Computed values

crystal	space group	case	method	remark	result
3C-carborundum	F-43m, No. 216	Fe replacing C, charge state +2, 2 unpaired electrons, off-site Fe resembling a vacancy-interstitial pair, free-carrier scattering neglected, defect concentration 1 × 10²⁰ cm⁻³	r²SCAN + T-matrix and Boltzmann transport	this method missed its lab check on dopants that give free carriers; the defect's scattering is probably a little low; leaves out scattering by the defect's spin or reorientation; may not be converged in the phonon mesh	reduction of the lattice thermal conductivity at 300 K 61 %; added thermal resistivity at 300 K 3.2 m K/kW
α-aluminum(III) oxide	-	Hf replacing Al, q = +1, defect density 1×10²⁰ cm⁻³, without phonon-carrier scattering, orientational average	r²SCAN + T-matrix and Boltzmann transport	this method missed its lab check on dopants that give free carriers; the defect's scattering is probably a little low; may not be converged in the phonon mesh	reduction of the lattice thermal conductivity at 300 K 33 %; added thermal resistivity at 300 K 12 m K/kW
IGZO	R3m, No. 160	W replacing In, ordered cell, q = +3, no phonon-electron scattering, n_def = 1e20 cm⁻³, isotropic average	HSE06 (partly with r²SCAN force constants) + T-matrix and Boltzmann transport	the same calculation in r2SCAN missed its lab check on dopants that give free carriers; the defect's scattering is probably a little low; the change in the bonds probably reaches beyond the atoms calculated; the real, disordered material conducts heat much less well; probably a little high, from the phonon mesh	reduction of the lattice thermal conductivity at 300 K 38 %; added thermal resistivity at 300 K 24 m K/kW
rock salt magnesium monoxide	-	Al replacing Mg, charge +1, defect conc. 1E20 cm-3, w/o free-carrier scattering	HSE06 (partly with r²SCAN force constants) + T-matrix and Boltzmann transport	the same calculation in r2SCAN missed its lab check on dopants that give free carriers; the defect's scattering is probably a little low	reduction of the lattice thermal conductivity at 300 K 8.3 %; added thermal resistivity at 300 K 1.6 m K/kW
β-Ga2O3	C2/m	Au on Ga's site, octahedral Ga site, charge +2, no free-carrier scattering, 1e20 defects/cm³, averaged over directions	HSE06 (partly with r²SCAN force constants) + T-matrix and Boltzmann transport	the same calculation in r2SCAN missed its lab check on dopants that give free carriers; the defect's scattering is probably a little low; probably a little high, from the phonon mesh	reduction of the lattice thermal conductivity at 300 K 14 %; added thermal resistivity at 300 K 10 m K/kW
carbon	Fd-3m, No. 227	substitutional Hf atom, charge state 0, 1×10²⁰ defects per cm³	HSE06 (partly with r²SCAN force constants) + T-matrix and Boltzmann transport	the same calculation in r2SCAN missed its lab check; from a small supercell, whose images affect the defect strongly	reduction of the lattice thermal conductivity at 300 K 86 %; added thermal resistivity at 300 K 2.3 m K/kW
zinc blende gallium monoarsenide	-	Ni replacing Ga, charge state -1, 2 unpaired electrons, free-carrier scattering neglected, defect concentration 1 × 10²⁰ cm⁻³	r²SCAN + T-matrix and Boltzmann transport	this method missed its lab check on dopants that give free carriers; the defect's scattering is probably a little low; leaves out scattering by the defect's spin or reorientation	reduction of the lattice thermal conductivity at 300 K 50 %; added thermal resistivity at 300 K 23 m K/kW
c-boron nitride	-	C replacing B, uncharged, spin moment 1 μB per defect, 1e20 defects per cm³	HSE06 (partly with r²SCAN force constants) + T-matrix and Boltzmann transport	the same calculation in r2SCAN missed its lab check; leaves out scattering by the defect's spin or reorientation	reduction of the lattice thermal conductivity at 300 K 29 %; added thermal resistivity at 300 K 0.46 m K/kW
wurtzite aluminium nitride	P63mc, No. 186	interstitial Si, q = +2, defect density 1×10²⁰ cm⁻³, without phonon-carrier scattering, orientational average	HSE06 (partly with r²SCAN force constants) + T-matrix and Boltzmann transport	the same calculation in r2SCAN missed its lab check on dopants that give free carriers; the defect's scattering is probably a little low; rough, as a distortion around the defect is nearly unstable	reduction of the lattice thermal conductivity at 300 K 67 %; added thermal resistivity at 300 K 5.9 m K/kW
ZB indium monoarsenide	-	Y replacing In, charge state 0, 1×10²⁰ defects per cm³	HSE06 (partly with r²SCAN force constants) + T-matrix and Boltzmann transport	the same calculation in r2SCAN missed its lab check	reduction of the lattice thermal conductivity at 300 K 45 %; added thermal resistivity at 300 K 30 m K/kW
zinc blende indium monophosphide	-	Si replacing In, charge +1, defect conc. 1E20 cm-3, w/o free-carrier scattering	HSE06 (partly with r²SCAN force constants) + T-matrix and Boltzmann transport	the same calculation in r2SCAN missed its lab check on dopants that give free carriers; the defect's scattering is probably a little low	reduction of the lattice thermal conductivity at 300 K 53 %; added thermal resistivity at 300 K 16 m K/kW
β-Si3N4	P63/m	Fe on Si's site, charge -2, 4 unpaired electrons, no free-carrier scattering, 1e20 defects/cm³, averaged over directions	r²SCAN + T-matrix and Boltzmann transport	this method missed its lab check on dopants that give free carriers; the defect's scattering is probably a little low; leaves out scattering by the defect's spin or reorientation; may not be converged in the phonon mesh; this method makes the pure crystal's conductivity far too high; a defect's relative effect may be much too large	reduction of the lattice thermal conductivity at 300 K 67 %
wurtzite ZnO	P63mc	Sn on Zn's site, charge +2, no free-carrier scattering, 1e20 defects/cm³, averaged over directions	r²SCAN + T-matrix and Boltzmann transport	this method missed its lab check on dopants that give free carriers; the defect's scattering is probably a little low; the change in the bonds probably reaches beyond the atoms calculated	reduction of the lattice thermal conductivity at 300 K 32 %; added thermal resistivity at 300 K 9.8 m K/kW
cubic aluminum monophosphide	-	O replacing P, 1E20 defects/cm3 of charge +1, O relaxes away from the ideal site, phonon scattering by carriers not included	PBEsol (partly with r²SCAN force constants) + T-matrix and Boltzmann transport	the same calculation in r2SCAN missed its lab check on dopants that give free carriers; the defect's scattering is probably a little low	reduction of the lattice thermal conductivity at 300 K 50 %; added thermal resistivity at 300 K 12 m K/kW
zinc-blende GeSi	F-43m	interstitial Na, ordered model, charge +1, no free-carrier scattering, 1e20 defects/cm³	HSE06 (partly with r²SCAN force constants) + T-matrix and Boltzmann transport	the same calculation in r2SCAN missed its lab check on dopants that give free carriers; the real, disordered material conducts heat much less well	reduction of the lattice thermal conductivity at 300 K 33 %; added thermal resistivity at 300 K 3.7 m K/kW
AlSb	F-43m	Ge on Al's site, charge +1, no free-carrier scattering, 1e20 defects/cm³	PBEsol (partly with r²SCAN force constants) + T-matrix and Boltzmann transport	the same calculation in r2SCAN missed its lab check on dopants that give free carriers; the defect's scattering is probably a little low	reduction of the lattice thermal conductivity at 300 K 22 %; added thermal resistivity at 300 K 6.7 m K/kW
wurtzite gallium mononitride	-	F replacing N, q = +2, defect density 1×10²⁰ cm⁻³, without phonon-carrier scattering, orientational average	r²SCAN + T-matrix and Boltzmann transport	this method missed its lab check on dopants that give free carriers; the defect's scattering is probably a little low	reduction of the lattice thermal conductivity at 300 K 51 %; added thermal resistivity at 300 K 4.3 m K/kW